Simulation summary

| formula | symmetry | system | theory | remark | isotropic ¹⁷O hyperfine constant A_iso [MHz] | oxygen-17 anisotropic hyperfine constant b, defined by A∥ = a + 2b [MHz] | e²qQ/h for ¹⁷O [MHz] | local spin population from Voronoi analysis [electrons] |
|---|---|---|---|---|---|---|---|---|
| quartz (silicon(IV) oxide) | No. 154 | N_O-H_i pair, charge -1, spin 1/2, about C1 symmetry, nucleus: O with 2 Si at 1.59 to 1.66 Å, 2.58 Å from the atom with the most spin | PBEsol on HSE06 geometries | this charge is never the stable one | -140 | -4.69 | -5.43 | 0.052 |